Simulation summary

amorphous InGaZnO4 of low density (5.24 g/cm³), O atom (bonded to 1 In, 1 Ga and 1 Zn; 3.87 Å from the defect) at interstitial H (charge +1; as a hydroxyl; nearest metals Ga at 2.3 Å, Zn at 2.5 Å, In at 2.6 Å, Ga at 2.8 Å and Zn at 3.4 Å) by LAK on r²SCAN geometries (remark: such values missed their lab check; a learned potential made the glass; includes a lasting rearrangement of the glass) → oxygen-17 quadrupolar coupling C_Q 4.67 MHz